First-principles data

| formula | space group | system | theory | remark | result | measured |
|---|---|---|---|---|---|---|
| Ca2Mn3O8 | C2/m | - | r²SCAN | - | density ρ 4.16 g/cc; ΔE vs. competing phases -43 meV atom⁻¹; cohesive energy E_c 5.34 eV per atom | - |
| Cu2CdSiTe2S2 | Fmm2 | - | r²SCAN+rVV10 | - | density ρ 5.31 g/cc; ΔE vs. competing phases 73 meV atom⁻¹; cohesive energy E_c 3.55 eV per atom | - |
| Gd6FeSb2 (21-30) | P-62m | - | r²SCAN | - | surface energy σ 0.97 J m-2 | - |
| Ag2TeS | Cmc2_1 | - | r²SCAN | - | enthalpy of formation -0.04 eV per atom | - |
| mullite-type YMn2O5 | - | - | r²SCAN+U | - | maximum on-site magnetic moment 3.27 μB; μ_0M 0.00 T; min(E_non-FM) − E_FM -7 meV per magnetic atom | YMn2O5 (phase not stated): ordered moment = 2.78 μB (for Mn, 4.2 K, Mn4+ site, helical order, neutron diffraction) |
| TaGe2 | P6_222 | spin-paired calculation | r²SCAN | - | enthalpy of formation -0.20 eV per atom | - |
| Th4GeAs3 | Pm-3m | - | r²SCAN+rVV10 | - | modulus of rigidity (G) 55 GPa; modulus of elasticity in tension 141 GPa | - |
| arupite (Ni3(PO4)2·8H2O) | - | (22-1) surface plane | r²SCAN+U+rVV10 | - | surface energy σ 0.61 J m-2 | - |
| Ta6Mo5Fe | Immm | - | r²SCAN | - | enthalpy of formation -0.16 eV per atom | - |
| Cu8AlSi2 (110) | Immm | - | r²SCAN | - | surface energy σ 1.40 J m-2 | - |
| Ni12Pt3Al | P4/mmm | - | r²SCAN | - | density ρ 11.72 g/cc; ΔE vs. competing phases 39 meV atom⁻¹; cohesive energy E_c 4.94 eV per atom; density of states at the Fermi level 1.12 per eV per atom | - |
| chalcopyrite ZnGeSb2 | I-42d | - | r²SCAN+rVV10 | - | bulk elastic modulus 55 GPa | - |
| Ba3BiO | Pm-3m | - | r²SCAN | - | density ρ 6.54 g/cc; ΔE vs. competing phases 52 meV atom⁻¹; cohesive energy E_c 3.95 eV per atom; density of states at the Fermi level 0.55 per eV per atom | - |
| La16FeO16Se3S8 | Cm | - | r²SCANh | - | cell volume per atom 20.6 Å³/atom | - |
| Ba3OsN3 | P6_3/m | - | r²SCAN+rVV10 | - | conduction-band effective mass 1.56 m_e | - |
| GaTi3N2 (10-11) | P6_3/mmc | - | r²SCAN | - | surface energy σ 1.89 J m-2 | - |
| Mg5HgO6 | C2/m | (10-1) surface, atoms: as cut | G0W0@r²SCAN, with the vacuum from r²SCAN | - | G0W0 ionization potential 5.70 eV; electron affinity from one-shot GW 1.77 eV | - |
| BaAg2Zn3 | Cmcm | - | r²SCAN | - | cell volume per atom 21.5 Å³/atom | - |
| MgSb2 (011) | Immm | - | r²SCAN+rVV10 | - | vacuum work function 4.61 eV | - |
| ZrTi2Ga4 (103) | I4/mmm | - | r²SCAN | - | surface energy σ 1.74 J m-2 | - |
| Te3SeO8 | P-1 | - | r²SCAN+rVV10 | - | modulus of rigidity (G) 21 GPa; modulus of elasticity in tension 55 GPa | - |
| dolomite CaMg(CO3)2 | R-3 | - | HSE | - | calculated band gap 7.21 eV | - |
| PtRu11O48 | C2 | - | r²SCAN+rVV10 | the magnetic order is undecided | maximum on-site magnetic moment 0.40 μB; μ_0M 0.03 T; min(E_non-FM) − E_FM 0.0 meV per magnetic atom | - |
| Hf3N2 | P6_3mc | - | r²SCAN | - | crystal elongation from the Wulff construction 1.15; particle flatness (Wulff model) 1; dominant facet family's share of the equilibrium crystal shape (ECS) area 50 %; surface energy weighted by Wulff facet area fractions 2.194 J m-2; formation energy at a particle size of 5 nm -1.322 eV per atom; Wulff crystal sphericity 0.94 | - |
| sulvanite-type Cu3TaS4 | - | - | HSEsol | - | cell volume per atom 20.6 Å³/atom | - |
| Ag2GaAlO4 | P-3m1 | neutral Va_O | HSE | - | total magnetic moment change ΔM upon vacancy formation 0.00 μB | - |
| CoAl2Si2 | C2/m | - | r²SCAN | - | bulk elastic modulus 135 GPa | - |
| argutite (GeO2) | - | (100) surface plane | the study of adsorption in HSE06+D4 (starting from r²SCAN's structures) | at this coverage | HSE06+D4 adsorption energy of hydrogen 0.67 eV | - |
| ZrGe2O6 | P-31m | - | G0W0@r²SCAN (with r²SCAN's spin-orbit coupling added) | - | calculated minimum direct band gap (G0W0+SOC) 6.11 eV; calculated difference between the direct and fundamental band gaps (G0W0+SOC) 0.23 eV | - |
| C3H3O3N7 | P-1 | (1-12) surface | r²SCAN+rVV10 | - | surface energy σ 0.23 J m-2 | - |
| Nd4AlSe3 | I4/mmm | - | r²SCAN+rVV10 | - | crystal elongation from the Wulff construction 1.01; particle flatness (Wulff model) 1; surface energy weighted by Wulff facet area fractions 0.80 J m-2; formation energy at a particle size of 5 nm -1.523 eV per atom; Wulff crystal sphericity 0.81; contribution of {001} to the surface area of the equilibrium crystal shape (ECS) 32.2 % | - |
| BeCdGe2P4 | I-4 | face: (1 1 0) | a search for surface states (r²SCAN) | - | calculated part of the energy gap E_g taken up by surface states 0.57 eV; calculated in-gap extent of occupied surface states above the bulk VBM 0.05 eV; calculated energy depth to which empty surface states extend into the bandgap 0.53 eV | - |